r2SCAN with HSE06's shift run on amorphous Ta51Ti32Hf17 oxide (remark: a learned potential made the glass) finished: calculated optical gap E_opt from Tauc extrapolation = 4.35 eV, refractive index at a wavelength of 633 nm = 2.169